Compound & Space group & System & Method & Remark & Result \\
\hline
TaFeB & P31m & O$_{\mathrm{B}}$ center (6-fold site), sublattice concentration 1/9 & DFT (PBEsol) & doubtful & net spin moment of the cell 1.329 μB \\
NbPo2H & R3m & sheet, 1 layer & r2SCAN+D3(BJ) & - & electron affinity 3.34 eV \\
UPO$_{4}$Cl & Cmcm & - & HSE06 hybrid DFT & - & magnetic moment 0.29 μB/atom \\
ZrMoO$_{4}$ & I4$_{1}$/amd & (110) facet, 8.8 Å thin film & TM & - & magnetic moment 0.33 μB/atom \\
σ-Ni$_{2}$P$_{2}$O$_{7}$ & P2$_{1}$/c & - & r2SCAN+rVV10 & not the ground state & largest spin moment on one atom 1.728 μB \\
HfZrV$_{2}$S$_{8}$ & C2/m & - & HSE06+D3(BJ) & doubtful: it includes the strain energy of another functional's geometry & formation energy -1.43 eV/atom \\
In2Al3PAs4 & P1 & - & HSE06 hybrid DFT & - & calculated widest gap near the Fermi level 1.808 eV; calculated gap between filled and empty levels 1.808 eV \\
Mg$_{3}$Y$_{2}$Au$_{4}$ & P$\bar{3}$m1 & (0001) facet, 9.5 Å thin film & r2SCAN meta-GGA & - & mean distance to the nearest neighbour 2.831 Å; distance between the film's outermost nuclei 8.428 Å; shortest distance between two atoms 2.790 Å \\
YAgS2 & P3m1 & (11-20) surface, 10.0 Å film & DFT-LDA & - & ionization potential 5.32 eV \\
Sc$_{2}$AuAl$_{3}$ & R$\bar{3}$m & Pd$_{\mathrm{Au}}$ center, sublattice concentration 1/8 & TASK & - & density of states within about 0.4 eV of the Fermi level 0.592 states/eV per atom \\
Rb2LiRhH6 & P-3m1 & (11-20) surface, 11.8 Å film & r2SCAN+D3(BJ) & - & electron affinity 1.27 eV \\
CuCNSe & Cmc2$_{1}$ & - & r2SCAN meta-GGA & - & volume 19.6 Å³/atom \\
CuCo$_{3}$Ni$_{2}$S$_{8}$ & R3m & - & r2SCAN+rVV10 & - & density of states within about 0.4 eV of the Fermi level 0.454 states/eV per atom \\
AuCuGe$_{4}$P$_{4}$ & P2/c & - & PET-OMAD-S (machine-learned potential) & - & volume 18.0 Å³/atom \\
WMo$_{7}$ & R$\bar{3}$m & neutral V$_{\mathrm{Mo}}$ center (site 2 of 3), 32-atom supercell & r2SCAN meta-GGA & doubtful & density of states within about 0.4 eV of the Fermi level 0.559 states/eV per atom \\
Y$_{3}$AgIn$_{5}$ & P31m & neutral V$_{\mathrm{Y}}$ center, 27-atom supercell & vdW-DF & - & density of states within about 0.4 eV of the Fermi level 0.449 states/eV per atom \\
MnZnGa$_{4}$O$_{8}$ & F$\bar{4}$3m & - & r2SCAN meta-GGA & - & largest spin moment on one atom 4.460 μB; energy of mixing from ZnGa2O4 and MnGa2O4 in the Fd-3m structure 1.298 meV/atom \\
Au$_{8}$Ag$_{3}$In$_{2}$ & Cmmm & neutral Au$_{\mathrm{Ag}}$ center (12-fold site), 26-atom supercell & rev-vdW-DF2 & - & density of states within about 0.4 eV of the Fermi level 0.305 states/eV per atom \\
W$_{6}$Mo & I4/mmm & (101) facet, 9.4 Å thin film & r2SCAN+SOC & - & density of states within about 0.2 eV of the Fermi level 0.724 states/eV per atom \\
Ba$_{2}$Ir$_{2}$BGe$_{2}$ & C2/m & - & r2SCAN meta-GGA & - & calculated band gap 0.00 eV \\
Ag$_{3}$AuSe$_{2}$ & R32 & - & r2SCAN meta-GGA & - & lattice constant a 7.376 Å; lattice constant c 8.516 Å \\
Ca2BN2F & Pnma & Si substituting for B, 1 in 8 & HSE06 hybrid DFT & - & calculated widest gap near the Fermi level 1.970 eV; calculated gap between filled and empty levels 1.970 eV; net spin moment of the cell 1 μB; largest spin moment on one atom 0.145 μB \\
Mn$_{2}$Fe$_{3}$Ni$_{2}$ & C2/m & - & r2SCAN meta-GGA & not the ground state; doubtful: it includes the strain energy of another functional's geometry & formation energy 0.32 eV/atom \\
Sc$_{3}$CoAl$_{3}$Sn$_{2}$ & P$\bar{6}$2m & (10$\bar{1}$0) facet, 6.0 Å thin film & DFT (PBEsol) & - & work function 3.99 eV \\
BaCu$_{2}$Al & P6$_{3}$/mmc & - & HSEsol & - & density of states within about 0.2 eV of the Fermi level 0.462 states/eV per atom \\
LaAgCdP$_{2}$ & P3m1 & Co$_{\mathrm{Ag}}$ center, sublattice concentration 1/9 & HSE06 hybrid DFT & doubtful: it includes the strain energy of another functional's geometry & substitution energy -0.33 eV \\
Sr$_{5}$Ca$_{2}$ & C2/m & (001) facet, 9.1 Å thin film & r2SCAN+D4 & - & surface energy 0.49 J/m2 \\
Cu$_{2}$In & Cmcm & neutral Cu$_{\mathrm{In}}$ center, 36-atom supercell & HSE06 hybrid DFT & - & density of states within about 0.4 eV of the Fermi level 0.228 states/eV per atom \\
BiMnO3 & Pnma & (100) surface, 8.4 Å film & HSE06 hybrid DFT & - & largest spin moment on one atom 3.528 μB \\
Ni$_{2}$VPO$_{7}$ & Cm & neutral v$_{\mathrm{O}}$ center (site 3 of 5), 33-atom supercell & DFT (PBEsol) & - & calculated widest gap near the Fermi level 0.306 eV; calculated gap between filled and empty levels 0.306 eV \\
Ta$_{4}$MoC$_{4}$ & I4/m & (100) facet, 10.4 Å thin film & r2SCAN meta-GGA & - & surface energy 2.77 J/m2 \\
SrMnNiAs$_{2}$ & I$\bar{4}$m2 & (100) facet, 6.0 Å thin film & DFT (PBEsol) & - & magnetic moment 0.49 μB/atom \\